Crystal  Space group  Functional  Remark  Energy of mixing from CdIn2SnAs4 and CdGa2SnAs4 in the I-42m structure [meV/atom]
tetragonal CdInGaSnAs₄  I4̄  r²SCAN+D3(BJ)  doubtful: it includes the strain energy of another functional's geometry  -2.700